{"compound": "GeSe (germanium(II) selenide)", "system": "two-dimensional crystal", "method": "TASK", "remark": "doubtful", "valence band maximum below the vacuum level [eV]": 5.87}
{"compound": "Rb2P2MnS6", "space_group": "P21/c", "system": "(010) surface, 12.2 Å film", "method": "PBEsol", "valence band maximum below the vacuum level [eV]": 3.92}